Calculated properties

oxygen-vacancy–nitrogen complex near the interface of an amorphous HfO₂ film on amorphous InGaZn₄O₇ (within non-crystalline HfO₂, 0.2 Å from interface no. 1) was studied in HISS (remark: one site in one model; a metastable level in HSE06; includes a wider rearrangement of the stack; the same calculation in HSE06 missed its lab check), where its +4/+3 trap level above the valence band edge of amorphous InGaZn₄O₇ equals 2.80 eV and its +3/+2 trap level above the valence band edge of amorphous InGaZn₄O₇ equals 2.18 eV.